First-principles data

Hf5SSe8Te in Cm, No. 8, 2D sheet, 1 layer
functional: DFT (LDA)
VBM depth below vacuum: 5.59 eV

FrHO in Cmc2_1, No. 36, neutral oxygen vacancy defect, 36-atom cell
functional: hybrid DFT (HSE06)
computed max. energy gap near E_F: 4.010 eV
computed highest occupied to lowest unoccupied eigenvalue gap: 4.010 eV